Calculated properties

With r2SCAN molecular dynamics, we obtain for the recoil ejection of CuBr from the surface of Br-modified Cu(111) (1.5 Br nm⁻² added to the bare surface) (kick along the outward normal to the group CuBr as a whole with ligands that it shared with its neighbours, which has 9 Cu-Cu and 2 Br-Cu bonds to the surface and whose Cu lies 2.02 Å below the highest atom, 0.66 nm² cell at 0 K) (remark: this method missed its lab check on differences between elements' cohesive energies; the threshold for a recoil of one of its atoms alone could be quite different) an Eth for recoil ejection of 5.06 eV and a threshold recoil energy divided by the unrelaxed removal energy of 1.03.

Calculations on the reaction Ti(N(CH3)2)2(NH2)(Cp)* + H* → Ti(N(CH3)2)(NH2)(Cp)* + HN(CH3)2* on N/Ti-terminated TiN(100) with optB88-vdW//rev-vdW-DF2 (remark: the same calculation in rev-vdW-DF2 missed its lab check) yield an activation barrier with respect to the separately adsorbed reactants of 1.17 eV.

Calculations on gaseous MoO2MeCl (name: chloro(methyl)dioxomolybdenum) with r2SCAN-D4//ωB97X-D3(BJ) (remark: not checked against measurements) yield a first vertical ionization energy of 11.06 eV, a first adiabatic ionization energy (cation relaxes to a rearranged structure) of 9.44 eV, a vertical EA of 1.28 eV, an EA_adiab of 1.97 eV and an anion VDE of 2.35 eV.

With ωB97X-D3(BJ), we obtain for gaseous AlCpH⁻ (singlet, rearranged, anion of: (cyclopentadienyl)hydridoaluminium) a Hirshfeld charge of the aluminum atom of -0.10 e.

With DLPNO-CCSD(T)/CBS//B3LYP-D4 plus ωB97M-V/SMD solvation, we obtain for Si-H bond cleavage in Si(SiH₃)(OH)₂-H (Si cluster model) by aqueous F⁻ (plus 3 explicit H2O, etchant conc. 1 M, proceeding associatively on a path other than the lowest found) (remark: this method missed its lab check) an overall free-energy barrier ΔG‡ (25 °C, largest climb from the reactants or any earlier minimum) of 80.1 kJ/mol.

Calculations on one impact of a neutral 50 eV Ar atom on adsorbate-free buckled-dimer Si(100)-p(2×2) surface (incident at 55° from the normal, on a line that passes 0.80 Å from Si at the top and 1.31 Å from Si 1.4 Å below the top, slab at 0 K, depths below the host's highest atom, negative above it) with r2SCAN molecular dynamics (remark: one trajectory, not a mean) yield an instantaneous projectile kinetic energy (t = 23.5 fs) of 24.01 eV, an instantaneous projectile kinetic energy (t = 30.1 fs) of 23.30 eV, an instantaneous projectile kinetic energy (t = 49 fs) of 21.39 eV, an instantaneous projectile kinetic energy (t = 68.2 fs) of 21.87 eV, an instantaneous projectile kinetic energy (t = 93.7 fs) of 21.22 eV and an instantaneous projectile kinetic energy (t = 112.8 fs) of 21.93 eV.

With B2GP-PLYP-D3(BJ)//ωB97X-D3(BJ), we obtain for the gas-phase ion-pair formation e⁻ + Rh(allyl)(CO)2 → Rh(CO)2⁻ + allyl⁺ + e⁻ (remark: not checked against measurements) a 0 K thermochemical limit for the reaction of 8.95 eV.

With optB86b-vdW on r2SCAN geometries, we obtain for a neutral hafnium vacancy in HfN (Fm-3m, No. 225) (element-rich limits at μi = μi(pure element) or where a vacancy formation energy reaches zero, other compounds neglected) (remark: not checked against measurements) a defect formation energy (Hf-rich) of 1.66 eV and a defect formation energy (N-rich) of 0.00 eV.

Calculations on the reaction aniline → NHPh* + H* (dissociative adsorption) on pristine Mo(110) surface (1.12 nm² surface cell) with rev-vdW-DF2//r2SCAN+rVV10 (remark: not checked against measurements) yield an adsorption energy before reaction (negative if bound) of -3.16 eV, an energy of the product relative to the separated reactants of -3.14 eV and a reaction energy ΔE, separated reactants → product, at the most favorable site found of -3.67 eV.

With transition-state theory on r2SCAN+rVV10 with PBEsol's prefactor, we obtain for a single Cu adatom on Ru(0001) with Cr in a quarter of its top layer (remark: not checked against measurements; the added element's arrangement is assumed) a rate constant k_hop(25 °C) per path, easiest direction of 2e+07 s⁻¹, a rate constant k_hop(100 °C) per path, easiest direction of 2.1e+08 s⁻¹, a rate constant k_hop(250 °C) per path, easiest direction of 2.8e+09 s⁻¹ and a rate constant k_hop(400 °C) per path, easiest direction of 1.2e+10 s⁻¹.

With r²SCAN, we obtain for Ga₂O₃ (C2/m, No. 12) (β-Ga2O3 type, a > c > b, monoclinic angle 104°, pure shear stress on the (001) plane in the [010] direction) (remark: on a k-mesh that may miss the band edges) a calculated band gap at 10.5% shear strain of 2.90 eV and a calculated band gap at 14% shear strain of 2.90 eV.

With PBE0-D3(BJ)//ωB97X-D3(BJ), we obtain for gas-phase AlH(NCO) fragmentation yielding AlH and NCO (remark: not checked against measurements) a BDE(0 K) of 3.92 eV.

With r²SCAN, we obtain for an interstitial sodium atom in α-quartz SiO₂ (P3₂21, No. 154) (net magnetization 1 μB (q = 0), 0 μB (q = -1), metastable geometry for q = 0) (remark: one charge is never the lowest (negative U); this method missed its lab check) an ε(0/-) − Ev of 4.59 eV and an Ec − ε(0/-) of 2.02 eV.

With RPBE//rev-vdW-DF2, we obtain for the reaction 2 NiCp(NO)(g) + SiCl4(g) + 8 H2(g) → Ni2Si(s) + 2 CpH(g) + 4 HCl(g) + 2 NH3(g) + 2 H2O(g) (remark: this method missed its lab check, putting depositions too far uphill) an E_elec(products) − E_elec(reactants) of -4.99 eV, a reaction free energy at 200 °C with each gas at 1 bar of -4.04 eV, a reaction free energy at 300 °C with each gas at 1 bar of -4.06 eV and a reaction free energy at 400 °C with each gas at 1 bar of -4.06 eV.

With PBEsol ΔSCF on r2SCAN+rVV10 geometries, we obtain for a surface Al atom (bonded to 5 O, and to N of the adsorbate; 0.9 Å below the adsorbate-free surface's top heavy atom) beside the adsorbed product of the step OH* + aniline → NHPh* + H2O on hydroxylated (0001) surface of α-Al₂O₃ with a bridging OH density of 15.3 nm⁻² (adsorption density 0.73 nm⁻²) (remark: its calibration, in a metal, may not carry over; the product may have lower forms) an Al 2p3/2 BE (vs. E_vac of the adsorbate-free surface, one-point calibration to experiment) of 76.99 eV.

With HSE06, we obtain for interstitial O near the interface of SiO2 on Si(001) under 1.5% biaxial compression (0.1 Å on the Si side of interface 1, coordinated by 2 Si at charge 0 and by 2 Si at charge -2) (remark: one site in one model) a total spin magnetization in charge state 0 of 0.00 μ_B, a shortest bond length of the O atom, to Si, charge state 0 of 1.616 Å and an IAO charge of the O atom, charge state 0 of -0.90 e.

With optB88-vdW//rev-vdW-DF2, we obtain for Ta(HCl)N adsorbed on N-terminated ε-TaN(10-11) (remark: the same calculation in rev-vdW-DF2 missed its lab check; some starts fell apart, so it may be short-lived) a formation energy taking Ta(s), HCl(g), NH₃(g) and H₂(g) as the reference states of -1.16 eV.

Calculations on a Hf atom (in C6H18HfN3; bonded to 3 N, and to 2 O of the surface) of the adsorbed product of the step O-H* + Hf(NMe2)4 → O-Hf(NMe2)3* + HNMe2 on AlN(10-10) slab with each top Al terminated by a single OH and each top N by a single H (adsorption density 1.08 nm⁻²) with r2SCAN+rVV10 (remark: the surface is metastable, as it has a lower form; the product may have lower forms) yield a shortest Hf-N bond distance of 2.05 Å, a maximum Hf–N bond length of 2.08 Å, a shortest Hf(adsorbate)–O(surface) bond length of 1.98 Å, a maximum bond length r_max(Hf–O_surf) of 2.36 Å and a height above the topmost non-hydrogen atom of the adsorbate-free surface of 1.6 Å.

With r²SCAN, we obtain for an interstitial chlorine atom in monoclinic ZrO₂ (P2₁/c, No. 14) a Bader charge of the Cl atom in charge state +3 of 0.72 e, a Bader charge of the Cl atom in charge state +1 of 0.07 e, a Bader charge of the Cl atom in charge state 0 of -0.53 e and a Bader charge of the Cl atom in charge state -1 of -0.68 e.

With GGA-PBEsol, we obtain for Co (P6₃/mmc, No. 194) (uniaxial tension along [2-1-10] superimposed on a constant hydrostatic pressure of 4 GPa, other stress components relaxed, stress and strain relative to the hydrostatic state) a volume change at 10% tensile strain of 2.8 %.

Calculations on a defect pair of a nitrogen vacancy and cadmium on the gallium site in GaN (overall spin moment 1 μB when the defect charge is +1, 0 μB when it is 0) with HISS (remark: one charge is never the lowest (negative U); such barriers missed their lab check, and real ones can be far lower) yield a classical activation energy for electron capture at charge +1, from the CC diagram of 1.12 eV, an activation barrier for capture of an electron at charge +1, Marcus model of 1.26 eV and a Marcus barrier height for hole trapping at the defect with charge 0 of 0.00 eV.

Calculations on Ti₂Rh (I4/mmm, No. 139) with RPBE + Boltzmann transport (remark: the same calculation in r2SCAN missed its lab check) yield a ρa(673 K), phonon-limited of 25.1 μΩ cm, a ρph along the c axis at 673 K of 46.6 μΩ cm and an average electrical resistivity over crystal directions at 673 K, phonon scattering only of 29.7 μΩ cm.

Calculations on gaseous ZnCl2(CO)⁻ (doublet, anion of: carbonyldichlorozinc) with ωB97X-D3(BJ) yield a zero-point vibrational energy (ZPVE) of 0.221 eV, a minimum harmonic frequency ω_min of 66 cm^-1 and a highest harmonic vibrational frequency of 1884 cm^-1.

Calculations on a Zn atom (neighbours O at 1.90, 1.94 and 2.08 Å; H at 1.72 Å; nearest metal In at 2.84 Å; 1.72 Å from the defect) at an O vacancy holding two H (charge 0; as two H on metals; the missing O was bonded to 1 In, 1 Ga and 1 Zn; nearest metals Ga at 2.2 Å, Zn at 2.2 Å, In at 2.3 Å, Zn at 3.3 Å and Zn at 3.5 Å) in amorphous InGaZnO_x (In/Ga/Zn molar ratio 1/3/6) with r²SCAN (remark: such values missed their lab check; a learned potential made the glass) yield a ⁶⁷Zn quadrupole coupling constant (C_Q) of 24.3 MHz and a ηQ of 0.63.